1. amorphous InGaZnO4, O atom (bonded to 2 In and 2 Zn at 1.99 to 2.20 Å), defect-free, quenched sample 2: r2SCAN (remark: such values missed their lab check; a learned potential made the glass) electric quadrupole coupling constant C_Q of the O-17 nucleus 2.96 MHz, EFG asymmetry parameter η 0.18